Relaxed structures from a DFT study of Cu at the coincidence interface of Ir(111) with N-terminated WC-type TaN(0001)

They can include metastable forms and reference structures, such as a clean host or a free molecule. Learned potentials proposed many of the starting structures, and made any amorphous part.

A periodic cell (CuIr92N52Ta39), relaxed in r2SCAN with the first 42 atoms held:
184
Lattice="10.8748 0 0 -5.4374 9.4178 0 -0.4424 0.3898 22.8331" pbc="T T T"
Ta 2.518 2.429 19.241
Ta 5.437 3.144 19.211
Ta 8.373 3.817 19.227
Ta 0.431 4.548 19.25
Ta 3.359 5.335 19.235
Ta 6.307 6.026 19.199
Ta -1.634 6.714 19.235
Ta -3.7 8.926 19.242
Ta 7.546 0.942 19.285
Ta -0.363 1.655 19.287
Ta 1.271 7.481 19.29
Ta 4.24 8.224 19.278
Ta -0.823 9.672 19.267
N 5.052 4.891 20.339
N -2.933 5.482 20.339
N 4.171 2.059 20.404
N 7.041 2.669 20.366
N -0.926 3.288 20.415
N 2.119 4.188 20.413
N -0.013 6.172 20.416
N 3.01 7.044 20.401
N 6.004 7.678 20.366
N -2.02 8.349 20.378
N 9.274 0.473 20.512
N 1.413 1.151 20.454
N 0.789 9.212 20.477
Ir 5.238 0.463 22.201
Ir -0.283 5.341 22.249
Ir -0.427 0.524 22.306
Ir 2.227 0.54 22.324
Ir 7.886 0.484 22.339
Ir 3.841 2.701 22.312
Ir 6.597 2.845 22.31
Ir -1.568 2.986 22.341
Ir 2.414 5.045 22.276
Ir 5.122 5.132 22.324
Ir -3.023 5.276 22.327
Ir 3.671 7.456 22.255
Ir -4.503 7.576 22.338
Ir -1.763 7.695 22.265
Ir 1.035 7.58 22.386
Ir 1.052 2.857 22.463
Ir -1.25 8.757 1.65
Ir 0.118 1.696 1.723
Ir 2.858 1.659 1.717
Ir 5.596 1.66 1.661
Ir 8.312 1.71 1.681
Ir 1.483 4.05 1.704
Ir 4.217 3.996 1.67
Ir 6.934 4.043 1.654
Ir -1.23 4.092 1.686
Ir -2.612 6.419 1.666
Ir 0.103 6.417 1.678
Ir 2.835 6.353 1.667
Ir 5.534 6.369 1.667
Ir -4.001 8.741 1.693
Ir 4.198 8.734 1.688
Ir 1.498 8.753 1.679
Ir 1.476 0.905 3.933
Ir 4.216 0.891 3.89
Ir 6.924 0.899 3.884
Ir 9.628 0.909 3.91
Ir 2.849 3.244 3.897
Ir 5.567 3.245 3.886
Ir 0.114 3.274 3.908
Ir 8.272 3.263 3.888
Ir -1.249 5.625 3.904
Ir 1.488 5.599 3.904
Ir 4.199 5.594 3.886
Ir 6.909 5.607 3.887
Ir -2.593 7.97 3.891
Ir 0.136 7.971 3.909
Ir 2.847 7.959 3.883
Ir 5.543 7.953 3.907
Ir 0.109 0.116 6.128
Ir 2.846 0.123 6.117
Ir 5.57 0.114 6.127
Ir -1.25 2.482 6.126
Ir 1.47 2.482 6.134
Ir 4.201 2.47 6.127
Ir 6.915 2.474 6.128
Ir -2.608 4.833 6.125
Ir 0.118 4.84 6.125
Ir 2.832 4.817 6.122
Ir 5.557 4.815 6.125
Ir -3.953 7.184 6.105
Ir -1.234 7.19 6.113
Ir 1.484 7.179 6.122
Ir 4.197 7.169 6.119
Ir 2.835 9.52 6.125
Ir 0.068 1.708 8.327
Ir 2.832 1.721 8.339
Ir 6.896 4.037 8.341
Ir 0.154 6.417 8.335
Ir 2.839 6.36 8.344
Ir 5.563 6.362 8.348
Ir -2.551 6.456 8.335
Ir 4.198 8.707 8.335
Ir -3.947 8.775 8.31
Ir -1.199 8.791 8.338
Ir 5.57 1.689 8.358
Ir 8.236 1.655 8.351
Ir 4.168 4.024 8.355
Ir -1.291 4.1 8.366
Ir 1.423 4.069 8.371
Ir 1.47 8.694 8.368
Ir -2.517 8.096 10.442
Ir 6.855 0.675 10.536
Ir 9.584 0.824 10.469
Ir 1.417 0.95 10.46
Ir 4.198 1.093 10.509
Ir 7.998 3.112 10.54
Ir -0.108 3.287 10.497
Ir 2.657 3.339 10.523
Ir 4.432 5.395 10.521
Ir 7.115 5.644 10.525
Ir -0.99 5.91 10.523
Cu 2.951 7.753 10.508
Ir 5.633 7.938 10.461
N 0.01 6.259 12.231
N 4.253 1.924 12.302
N 7.147 2.676 12.29
N 2.15 4.046 12.309
N 5.021 4.8 12.312
N -2.942 5.537 12.341
N 2.94 7.063 12.321
N 0.911 9.195 12.251
N 9.294 0.493 12.404
N 1.29 1.151 12.424
N -0.715 3.303 12.379
N 5.869 7.779 12.415
N -2.118 8.398 12.365
Ta 0.467 4.597 13.449
Ta 3.357 5.337 13.436
Ta 1.256 7.472 13.421
Ta -0.793 9.633 13.44
Ta 7.554 0.965 13.472
Ta 2.572 2.393 13.48
Ta 5.483 3.128 13.472
Ta 8.411 3.836 13.479
Ta 6.271 6.011 13.48
Ta -1.636 6.71 13.461
Ta 4.174 8.178 13.507
Ta -3.715 8.905 13.541
Ta -0.379 1.679 13.55
N 2.125 4.104 14.95
N 0.03 6.254 14.942
N 0.854 9.161 14.942
N 9.217 0.467 15.001
N 1.295 1.195 15.004
N 4.215 1.917 14.953
N 7.141 2.635 14.958
N -0.807 3.357 14.986
N 5.046 4.825 14.952
N -2.892 5.519 14.957
N 2.948 6.993 14.973
N 5.882 7.702 14.992
N -2.053 8.427 14.973
Ta 5.463 3.124 16.347
Ta 7.553 0.946 16.379
Ta -0.388 1.673 16.402
Ta 2.54 2.406 16.369
Ta 8.396 3.84 16.362
Ta 0.446 4.572 16.358
Ta 3.367 5.304 16.352
Ta 6.302 6.02 16.354
Ta -1.638 6.742 16.354
Ta 1.279 7.473 16.36
Ta 4.207 8.197 16.386
Ta -3.728 8.92 16.383
Ta -0.805 9.645 16.36
N 5.033 4.824 17.733
N -2.894 5.533 17.738
N 9.234 0.464 17.811
N 1.294 1.197 17.78
N 4.207 1.925 17.761
N 7.132 2.622 17.758
N -0.81 3.355 17.772
N 2.105 4.103 17.756
N 0.032 6.263 17.771
N 2.937 6.999 17.774
N 5.888 7.718 17.762
N -2.044 8.443 17.761
N 0.861 9.163 17.8

A slab (CuIr93N52Ta39), relaxed in r2SCAN with the first 42 atoms held:
185
Lattice="10.8748 0 0 -5.4374 9.4178 0 0 0 33.91" pbc="T T F"
Ta 2.518 2.429 13.333
Ta 5.437 3.144 13.303
Ta 8.373 3.817 13.319
Ta 0.431 4.548 13.342
Ta 3.359 5.335 13.327
Ta 6.307 6.026 13.291
Ta -1.634 6.714 13.327
Ta -3.7 8.926 13.334
Ta 4.614 0.254 13.359
Ta 7.546 0.942 13.377
Ta -0.363 1.655 13.379
Ta 1.271 7.481 13.382
Ta 4.24 8.224 13.37
N 5.052 4.891 14.431
N -2.933 5.482 14.431
N 1.413 1.151 14.546
N 4.171 2.059 14.496
N 7.041 2.669 14.458
N -0.926 3.288 14.507
N 2.119 4.188 14.505
N -0.013 6.172 14.508
N 3.01 7.044 14.493
N 6.004 7.678 14.458
N -2.02 8.349 14.47
N 9.274 0.473 14.604
N 0.789 9.212 14.569
Ir 5.238 0.463 16.293
Ir -0.283 5.341 16.341
Ir 3.671 7.456 16.347
Ir 2.227 0.54 16.417
Ir 7.886 0.484 16.431
Ir 10.448 0.524 16.398
Ir 3.841 2.701 16.404
Ir 6.597 2.845 16.402
Ir -1.568 2.986 16.433
Ir 2.414 5.045 16.368
Ir 5.122 5.132 16.416
Ir -3.023 5.276 16.419
Ir 6.372 7.576 16.43
Ir -1.763 7.695 16.357
Ir 1.035 7.58 16.478
Ir 1.052 2.857 16.555
N 9.226 0.483 6.527
N 1.279 1.205 6.517
N 4.205 1.928 6.509
N 7.135 2.653 6.512
N -0.811 3.379 6.517
N 2.118 4.104 6.51
N 5.044 4.825 6.499
N -2.903 5.549 6.502
N 0.025 6.277 6.518
N 2.954 7.001 6.521
N 5.879 7.722 6.51
N -2.07 8.447 6.513
N 0.858 9.174 6.527
Ta 4.62 0.231 7.51
Ta 7.551 0.957 7.52
Ta -0.394 1.684 7.52
Ta 2.531 2.405 7.506
Ta 5.459 3.126 7.494
Ta 8.393 3.853 7.498
Ta 0.449 4.579 7.508
Ta 3.373 5.303 7.5
Ta 6.296 6.027 7.487
Ta -1.647 6.752 7.499
Ta 1.284 7.479 7.519
Ta 4.206 8.209 7.516
Ta -3.747 8.929 7.505
N 9.227 0.471 9.108
N 1.276 1.196 9.098
N 4.204 1.915 9.088
N 7.136 2.631 9.089
N -0.809 3.36 9.096
N 2.111 4.094 9.09
N 5.038 4.82 9.075
N -2.897 5.538 9.078
N 0.032 6.267 9.096
N 2.948 7.003 9.1
N 5.878 7.726 9.088
N -2.06 8.442 9.091
N 0.866 9.162 9.107
Ta 5.459 3.126 10.446
Ta 6.299 6.028 10.439
Ta 4.627 0.231 10.468
Ta 7.555 0.95 10.48
Ta -0.391 1.675 10.481
Ta 2.531 2.406 10.462
Ta 8.392 3.844 10.452
Ta 0.442 4.574 10.464
Ta 3.365 5.307 10.454
Ta -1.644 6.749 10.454
Ta 1.28 7.476 10.48
Ta 4.209 8.203 10.474
Ta -3.735 8.926 10.46
N 5.034 4.828 11.832
N -2.899 5.535 11.834
N 9.237 0.465 11.908
N 1.288 1.196 11.873
N 4.203 1.928 11.863
N 7.131 2.625 11.857
N -0.815 3.352 11.87
N 2.103 4.104 11.861
N 0.027 6.265 11.88
N 2.942 7.003 11.88
N 5.889 7.721 11.853
N -2.051 8.447 11.861
N 0.86 9.167 11.909
Ir 2.423 2.053 18.638
Ir 5.157 2.053 18.587
Ir 7.866 2.093 18.606
Ir 1.046 4.443 18.623
Ir 3.784 4.391 18.593
Ir 6.495 4.429 18.582
Ir -1.67 4.476 18.61
Ir 2.399 6.744 18.591
Ir -3.051 6.804 18.591
Ir -0.339 6.806 18.599
Ir 5.099 6.754 18.592
Ir -4.44 9.128 18.624
Ir -1.694 9.149 18.572
Ir 1.052 9.142 18.603
Ir 3.756 9.119 18.612
Ir -0.323 2.086 18.655
Ir 1.048 1.291 20.846
Ir 3.769 1.276 20.811
Ir 6.479 1.279 20.815
Ir 9.193 1.285 20.831
Ir 2.411 3.635 20.812
Ir 5.129 3.635 20.814
Ir 7.841 3.643 20.814
Ir -0.312 3.66 20.834
Ir -1.679 6.008 20.83
Ir 1.046 5.996 20.829
Ir 3.757 5.987 20.813
Ir 6.477 5.995 20.813
Ir -3.034 8.35 20.826
Ir 2.396 8.347 20.811
Ir 5.104 8.344 20.827
Ir -0.316 8.352 20.833
Ir 5.129 0.492 23.046
Ir 7.841 0.492 23.044
Ir 3.763 2.858 23.042
Ir 6.483 2.856 23.042
Ir 2.389 5.218 23.047
Ir 5.119 5.207 23.04
Ir 7.842 5.216 23.044
Ir 3.759 7.56 23.035
Ir 6.485 7.561 23.049
Ir 2.412 0.509 23.057
Ir 10.558 0.495 23.07
Ir 1.05 2.86 23.062
Ir 9.198 2.856 23.053
Ir -0.315 5.209 23.058
Ir -1.681 7.577 23.061
Ir 1.036 7.565 23.066
Ir -0.303 2.076 25.234
Ir 2.413 2.077 25.246
Ir 5.124 2.055 25.246
Ir 7.825 2.057 25.236
Ir -1.662 4.433 25.241
Ir 3.75 4.436 25.244
Ir 6.461 4.414 25.242
Ir -3.019 6.791 25.247
Ir 5.104 6.772 25.234
Ir -4.381 9.143 25.234
Ir 3.755 9.127 25.226
Ir 1.039 4.472 25.303
Ir -0.32 6.782 25.299
Ir 2.346 6.776 25.299
Ir -1.637 9.114 25.308
Ir 1.01 9.09 25.31
Ir 1.073 1.305 27.414
Ir 3.78 1.326 27.397
Ir 6.46 1.292 27.398
Ir 9.21 1.3 27.414
Ir -0.351 3.61 27.394
Ir 2.445 3.642 27.395
Ir 7.836 3.605 27.406
Ir -1.811 5.918 27.388
Ir 3.754 5.969 27.395
Ir 6.446 6.011 27.405
Ir -3.083 8.334 27.397
Ir 2.518 8.415 27.384
Ir 5.135 8.35 27.413
Cu 5.126 3.641 27.508

A slab (CuIr93N52Ta39), relaxed in r2SCAN with the first 42 atoms held:
185
Lattice="10.8748 0 0 -5.4374 9.4178 0 0 0 33.91" pbc="T T F"
Ta 2.518 2.429 13.333
Ta 5.437 3.144 13.303
Ta 8.373 3.817 13.319
Ta 0.431 4.548 13.342
Ta 3.359 5.335 13.327
Ta 6.307 6.026 13.291
Ta -1.634 6.714 13.327
Ta -3.7 8.926 13.334
Ta 4.614 0.254 13.359
Ta 7.546 0.942 13.377
Ta -0.363 1.655 13.379
Ta 1.271 7.481 13.382
Ta 4.24 8.224 13.37
N 5.052 4.891 14.431
N -2.933 5.482 14.431
N 1.413 1.151 14.546
N 4.171 2.059 14.496
N 7.041 2.669 14.458
N -0.926 3.288 14.507
N 2.119 4.188 14.505
N -0.013 6.172 14.508
N 3.01 7.044 14.493
N 6.004 7.678 14.458
N -2.02 8.349 14.47
N 9.274 0.473 14.604
N 0.789 9.212 14.569
Ir 5.238 0.463 16.293
Ir -0.283 5.341 16.341
Ir 3.671 7.456 16.347
Ir 2.227 0.54 16.417
Ir 7.886 0.484 16.431
Ir 10.448 0.524 16.398
Ir 3.841 2.701 16.404
Ir 6.597 2.845 16.402
Ir -1.568 2.986 16.433
Ir 2.414 5.045 16.368
Ir 5.122 5.132 16.416
Ir -3.023 5.276 16.419
Ir 6.372 7.576 16.43
Ir -1.763 7.695 16.357
Ir 1.035 7.58 16.478
Ir 1.052 2.857 16.555
N 9.226 0.483 6.527
N 1.279 1.205 6.517
N 4.205 1.928 6.509
N 7.135 2.653 6.512
N -0.811 3.379 6.517
N 2.118 4.104 6.51
N 5.044 4.825 6.499
N -2.903 5.549 6.502
N 0.025 6.277 6.518
N 2.954 7.001 6.521
N 5.879 7.722 6.51
N -2.07 8.447 6.513
N 0.858 9.174 6.527
Ta 4.62 0.231 7.51
Ta 7.551 0.957 7.52
Ta -0.394 1.684 7.52
Ta 2.531 2.405 7.506
Ta 5.459 3.126 7.494
Ta 8.393 3.853 7.498
Ta 0.449 4.579 7.508
Ta 3.373 5.303 7.5
Ta 6.296 6.027 7.487
Ta -1.647 6.752 7.499
Ta 1.284 7.48 7.519
Ta 4.206 8.209 7.517
Ta -3.747 8.929 7.505
N 9.227 0.471 9.108
N 1.276 1.196 9.098
N 4.204 1.915 9.088
N 7.136 2.632 9.09
N -0.809 3.36 9.096
N 2.111 4.095 9.09
N 5.038 4.82 9.075
N -2.897 5.538 9.078
N 0.032 6.267 9.096
N 2.948 7.003 9.1
N 5.878 7.726 9.088
N -2.06 8.442 9.091
N 0.866 9.162 9.107
Ta 5.459 3.126 10.446
Ta 6.299 6.028 10.439
Ta 4.627 0.231 10.468
Ta 7.555 0.95 10.48
Ta -0.391 1.675 10.481
Ta 2.531 2.406 10.462
Ta 8.392 3.844 10.452
Ta 0.442 4.574 10.464
Ta 3.365 5.307 10.454
Ta -1.644 6.749 10.454
Ta 1.28 7.477 10.481
Ta 4.209 8.203 10.474
Ta -3.735 8.926 10.46
N 5.034 4.828 11.832
N -2.899 5.535 11.834
N 9.237 0.465 11.908
N 1.288 1.196 11.873
N 4.203 1.928 11.863
N 7.131 2.625 11.857
N -0.815 3.352 11.87
N 2.103 4.104 11.861
N 0.027 6.265 11.88
N 2.942 7.003 11.88
N 5.889 7.721 11.853
N -2.051 8.447 11.861
N 0.861 9.167 11.909
Ir -0.323 2.085 18.649
Ir 2.421 2.052 18.637
Ir 5.156 2.052 18.587
Ir 7.868 2.094 18.605
Ir 1.047 4.442 18.623
Ir 3.784 4.391 18.593
Ir 6.495 4.429 18.582
Ir -1.67 4.474 18.61
Ir 2.4 6.744 18.593
Ir -3.052 6.804 18.592
Ir -0.338 6.806 18.607
Ir 5.099 6.753 18.592
Ir -4.439 9.127 18.623
Ir -1.694 9.149 18.572
Ir 1.054 9.143 18.604
Ir 3.757 9.12 18.612
Ir 1.044 1.29 20.845
Ir 3.768 1.278 20.809
Ir 6.48 1.281 20.815
Ir 9.195 1.287 20.831
Ir 2.412 3.634 20.813
Ir 5.13 3.634 20.816
Ir 7.84 3.644 20.815
Ir -0.313 3.657 20.83
Ir -1.679 6.006 20.831
Ir 1.049 5.995 20.829
Ir 3.759 5.986 20.814
Ir 6.478 5.994 20.814
Ir -3.035 8.349 20.825
Ir 2.399 8.347 20.811
Ir 5.104 8.342 20.828
Ir -0.314 8.354 20.834
Ir 5.129 0.499 23.043
Ir 7.839 0.494 23.049
Ir 3.767 2.862 23.042
Ir 6.482 2.861 23.045
Ir 2.392 5.215 23.046
Ir 5.122 5.202 23.042
Ir 7.842 5.214 23.046
Ir 3.762 7.557 23.037
Ir 2.408 0.514 23.053
Ir 10.556 0.496 23.066
Ir 1.05 2.858 23.059
Ir 9.196 2.856 23.054
Ir -0.315 5.206 23.062
Ir -1.684 7.574 23.061
Ir 1.041 7.563 23.067
Ir 6.483 7.556 23.052
Ir -0.304 2.071 25.238
Ir 7.814 2.067 25.249
Ir -1.659 4.439 25.247
Ir -3.023 6.785 25.241
Ir 5.106 6.762 25.242
Ir -4.383 9.142 25.242
Ir -1.659 9.131 25.24
Ir 3.758 9.125 25.234
Ir 2.422 2.083 25.257
Ir 5.122 2.088 25.285
Ir 3.768 4.423 25.274
Ir 6.453 4.409 25.283
Ir 1.043 4.463 25.286
Ir -0.302 6.777 25.295
Ir 2.362 6.767 25.281
Ir 1.023 9.101 25.261
Ir 1.061 1.308 27.421
Ir 3.774 1.279 27.393
Ir 6.457 1.254 27.396
Ir 9.199 1.292 27.424
Ir -0.344 3.599 27.397
Ir 7.869 3.619 27.392
Ir 2.43 3.67 27.381
Ir -1.773 5.959 27.389
Ir 3.741 5.96 27.384
Ir 6.475 6.034 27.392
Ir -3.051 8.343 27.41
Cu -0.348 8.345 27.443
Ir 5.123 8.342 27.417
Ir 2.477 8.405 27.394

A slab (CuIr93N52Ta39), relaxed in r2SCAN with the first 42 atoms held:
185
Lattice="10.8748 0 0 -5.4374 9.4178 0 0 0 33.91" pbc="T T F"
Ta 2.518 2.429 13.333
Ta 5.437 3.144 13.303
Ta 8.373 3.817 13.319
Ta 0.431 4.548 13.342
Ta 3.359 5.335 13.327
Ta 6.307 6.026 13.291
Ta -1.634 6.714 13.327
Ta -3.7 8.926 13.334
Ta 4.614 0.254 13.359
Ta 7.546 0.942 13.377
Ta -0.363 1.655 13.379
Ta 1.271 7.481 13.382
Ta 4.24 8.224 13.37
N 5.052 4.891 14.431
N -2.933 5.482 14.431
N 1.413 1.151 14.546
N 4.171 2.059 14.496
N 7.041 2.669 14.458
N -0.926 3.288 14.507
N 2.119 4.188 14.505
N -0.013 6.172 14.508
N 3.01 7.044 14.493
N 6.004 7.678 14.458
N -2.02 8.349 14.47
N 9.274 0.473 14.604
N 0.789 9.212 14.569
Ir 5.238 0.463 16.293
Ir -0.283 5.341 16.341
Ir 3.671 7.456 16.347
Ir 2.227 0.54 16.417
Ir 7.886 0.484 16.431
Ir 10.448 0.524 16.398
Ir 3.841 2.701 16.404
Ir 6.597 2.845 16.402
Ir -1.568 2.986 16.433
Ir 2.414 5.045 16.368
Ir 5.122 5.132 16.416
Ir -3.023 5.276 16.419
Ir 6.372 7.576 16.43
Ir -1.763 7.695 16.357
Ir 1.035 7.58 16.478
Ir 1.052 2.857 16.555
Cu -0.39 7.962 5.485
N 9.223 0.48 6.515
N 1.281 1.198 6.505
N 4.197 1.93 6.516
N 7.124 2.657 6.498
N -0.807 3.377 6.504
N 2.132 4.106 6.498
N 5.045 4.821 6.491
N -2.903 5.535 6.509
N 0.032 6.282 6.463
N 2.966 7 6.528
N 5.88 7.703 6.498
N -2.06 8.432 6.459
N 0.849 9.167 6.47
Ta 7.549 0.95 7.508
Ta -0.391 1.681 7.521
Ta 2.519 2.4 7.495
Ta 5.459 3.115 7.477
Ta 8.404 3.841 7.486
Ta 0.448 4.583 7.495
Ta 3.367 5.308 7.483
Ta 6.309 6.028 7.468
Ta 4.212 8.222 7.506
Ta -3.737 8.927 7.493
Ta 4.619 0.234 7.587
Ta -1.645 6.745 7.577
Ta 1.29 7.48 7.593
N 9.227 0.473 9.108
N 1.276 1.195 9.098
N 4.208 1.905 9.097
N 7.142 2.627 9.087
N -0.806 3.36 9.096
N 2.106 4.093 9.087
N 5.038 4.82 9.068
N -2.889 5.548 9.087
N 0.029 6.273 9.085
N 2.938 7.005 9.109
N 5.88 7.734 9.086
N -2.056 8.441 9.082
N 0.861 9.159 9.096
Ta 5.461 3.127 10.442
Ta 8.392 3.844 10.449
Ta 3.365 5.306 10.45
Ta 6.298 6.029 10.434
Ta 4.627 0.232 10.479
Ta 7.557 0.951 10.475
Ta -0.391 1.676 10.478
Ta 2.531 2.406 10.459
Ta 0.442 4.573 10.459
Ta -1.645 6.749 10.466
Ta 1.281 7.476 10.491
Ta 4.209 8.203 10.471
Ta -3.737 8.927 10.455
N 5.034 4.829 11.829
N -2.904 5.532 11.836
N 9.237 0.464 11.906
N 1.289 1.197 11.871
N 4.202 1.933 11.865
N 7.13 2.625 11.855
N -0.815 3.352 11.868
N 2.103 4.105 11.858
N 0.028 6.262 11.883
N 2.947 7.001 11.882
N 5.89 7.721 11.851
N -2.054 8.448 11.863
N 0.863 9.169 11.911
Ir 2.422 2.053 18.637
Ir 5.156 2.052 18.586
Ir 7.866 2.094 18.605
Ir 1.046 4.442 18.623
Ir 3.783 4.392 18.592
Ir 6.495 4.429 18.581
Ir -1.671 4.474 18.61
Ir 2.399 6.744 18.591
Ir -3.053 6.805 18.591
Ir -0.339 6.806 18.605
Ir 5.098 6.754 18.591
Ir -4.44 9.128 18.623
Ir -1.696 9.149 18.572
Ir 1.052 9.143 18.603
Ir 3.756 9.12 18.612
Ir -0.323 2.086 18.655
Ir 1.046 1.291 20.845
Ir 3.768 1.277 20.81
Ir 6.478 1.28 20.814
Ir 9.192 1.285 20.831
Ir 2.41 3.635 20.812
Ir 5.128 3.635 20.814
Ir 7.839 3.644 20.815
Ir -0.314 3.66 20.834
Ir -1.682 6.008 20.829
Ir 1.046 5.995 20.829
Ir 3.756 5.987 20.812
Ir 6.476 5.995 20.813
Ir 2.394 8.347 20.81
Ir 5.103 8.344 20.826
Ir -3.035 8.35 20.826
Ir -0.317 8.354 20.833
Ir 5.128 0.496 23.044
Ir 7.839 0.495 23.044
Ir 3.765 2.86 23.042
Ir 6.479 2.859 23.043
Ir 2.39 5.217 23.045
Ir 5.119 5.204 23.04
Ir 7.838 5.216 23.044
Ir 3.759 7.559 23.035
Ir 6.481 7.56 23.05
Ir 2.411 0.512 23.057
Ir 10.556 0.496 23.068
Ir 1.051 2.86 23.061
Ir 9.194 2.856 23.054
Ir -0.317 5.208 23.06
Ir -1.684 7.578 23.063
Ir 1.037 7.567 23.068
Ir -0.304 2.074 25.234
Ir 7.814 2.062 25.238
Ir -1.665 4.435 25.235
Ir -3.021 6.792 25.241
Ir 5.101 6.762 25.236
Ir -4.385 9.147 25.233
Ir 3.755 9.128 25.225
Ir 2.419 2.082 25.254
Ir 5.119 2.075 25.272
Ir 3.762 4.426 25.27
Ir 6.446 4.407 25.276
Ir 1.035 4.472 25.286
Ir -0.318 6.784 25.293
Ir 2.346 6.777 25.285
Ir -1.641 9.114 25.291
Ir 1.009 9.092 25.295
Ir 1.071 1.307 27.417
Ir 3.795 1.292 27.379
Ir 6.439 1.279 27.384
Ir 9.203 1.299 27.415
Ir -0.351 3.608 27.393
Ir 7.852 3.606 27.386
Ir 2.421 3.674 27.376
Ir -1.809 5.922 27.381
Ir 3.732 5.961 27.381
Ir 6.454 6.027 27.386
Ir -3.087 8.339 27.395
Ir 5.129 8.348 27.414
Ir 2.514 8.415 27.384
